Calculated properties

the aqueous cleavage of the Al-O bond of [AlF2(H2O)3-OH2]⁺ by water (microsolvated by 3 additional waters, water exchange in pure water) was studied in ωB97M-V/C-PCM//B3LYP-D4 (remark: this method missed its lab check; ωB97M-V's barriers on metals are below measured ones), where its Gibbs energy barrier at 25 °C (largest rise from the reactants or any minimum reached first) equals 45.9 kJ/mol and its log10 of the Eyring rate per bond in s⁻¹ (25 °C, in pure water) equals 4.8.